Calculated properties

compound; symmetry; theory; result
FeNi6Ag; P4/mmm; r2SCAN meta-GGA; "iron 3d occupation number per atom 6.6; occupied Fe 3d band center relative to the Fermi level -3.54 eV; nickel 3d occupation number per atom 8.8; occupied Ni 3d band center relative to the Fermi level -2.07 eV; silver 4d occupation number per atom 9.8; occupied Ag 4d band center relative to the Fermi level -5.46 eV"
CsRb3Ag2Bi2; Pm; r2SCAN+rVV10; cell volume per atom 39.5 Å3/atom